Simulation summary

Ca4CoO6 in R-3c was studied in r²SCAN+U, where its electron density of states mass equals 6.3 m_e, its effective density of conduction states at 300 K equals 3.9e+20 per cm³, its distance to the next conduction band of its spin equals 0.04 eV, its hole mass equals 6.6 m_e, its hole density of states mass equals 7.0 m_e and its effective density of valence states at 300 K equals 4.6e+20 per cm³. Li4BeCl6 in Cc was studied in DFT-r2SCAN, where its mean Bader basin volume (Li) equals 3.8 Å³, its mean Bader basin volume (Be) equals 1.8 Å³ and its mean Bader basin volume (Cl) equals 34.3 Å³. Within DFT-r2SCAN, Fe2La3Si7 in Cmmm is found to have a plasma frequency of 2.25 eV, a rms Fermi velocity of 3.11 ×10⁵ m/s, a resistivity times mean free path of 34.0 ×10⁻¹⁶ Ω m², a lowest plasma frequency of 1.46 eV, a highest plasma frequency of 2.82 eV and a resistivity times mean free path along best axis of 23.8 ×10⁻¹⁶ Ω m². Er3InNa4O8 in R-3m was studied in DFT-r2SCAN, where its distance to the next valence band equals 0.00 eV. chalcopyrite CuGaTe2 was studied in r²SCAN+rVV10, where its gap slope with pressure equals 86.4 meV/GPa, its theoretical gap slope with log volume equals -4.99 eV, its theoretical least direct gap slope with log volume equals -4.99 eV and its hydrostatic bulk modulus equals 57.7 GPa. Experimentally, CuGaTe2 (I-42d) has a bulk modulus of 44 GPa (chalcopyrite). Within DFT-r2SCAN, InY2Zn6 in P-3m1 is found to have a states at the Fermi level per eV per atom of its element (Y 4d) of 1.50, a states at the Fermi level per eV per atom of its element (Zn 3d) of 0.011, a states at the Fermi level per eV per atom of its element (In 5s) of 0.035 and a states at the Fermi level per eV per atom of its element (In 5p) of 0.30. AlAu3Sn in C2/m was studied in DFT-r2SCAN, where its volume equals 21.2 Å³ per atom. Within r²SCAN+U, Cr3Mn3O16Sn2 in Cm is found to have an electrons per atom (filled shells, Mn 3d) of 4.8, a band centre from the valence band top (filled shells, Mn 3d) of -4.42 eV, an electrons per atom (filled shells, Cr 3d) of 3.9, a band centre from the valence band top (filled shells, Cr 3d) of -3.28 eV, an electrons per atom (filled shells, Sn 5s) of 0.6 and a band centre from the valence band top (filled shells, Sn 5s) of -7.25 eV. Within r²SCAN shifted to the HSE06 gap, NpO10Ta3 in Fddd is found to have an onset of direct absorption at 1 per μm of 4.61 eV, a theoretical onset above band gap of 0.56 eV, an onset of direct absorption at 10 per μm of 6.30 eV, a direct absorption at 589 nm of 0.00 per μm and an efficiency of an ideal solar cell 0.5 μm thick by direct absorption of 0.0 %. CoPt2Te6 in C2/m was studied in r²SCAN+rVV10, where its mean interband ε2 from 800 to 2500 nm equals 17. Within DFT-r2SCAN, Cu2PtSe4 in Imma is found to have a mean Bader charge (Cu) of 0.51 e, a mean Bader charge (Pt) of 0.21 e and a mean Bader charge (Se) of -0.31 e. Within r²SCAN+rVV10, AtHK2 in Pnma is found to have an energy above hull of 19 meV/atom, a density of 3.71 g/cm³ and a formation energy with spin-orbit coupling of -0.823 eV/atom. ErVO4 in I41/a was studied in DFT-r2SCAN, where its mean Bader basin volume (Er) equals 12.1 Å³, its mean Bader basin volume (V) equals 6.8 Å³ and its mean Bader basin volume (O) equals 12.5 Å³. Within r²SCAN+rVV10, AgLi3Te6Th2 in C2/m is found to have a mean Bader basin volume (Li) of 4.3 Å³, a mean Bader basin volume (Ag) of 21.9 Å³, a mean Bader basin volume (Th) of 23.5 Å³ and a mean Bader basin volume (Te) of 44.6 Å³. Within DFT-r2SCAN, N2SiTi3 in P63/mmc is found to have a reflectance (450 nm) of 53 %, a reflectance (550 nm) of 61 %, a reflectance (633 nm) of 68 % and a reflectance (650 nm) of 69 %. Ag2Co2F7 in I41/amd was studied in DFT-r2SCAN, where its mean spins with what they induce (Co) equals 3.57 μB.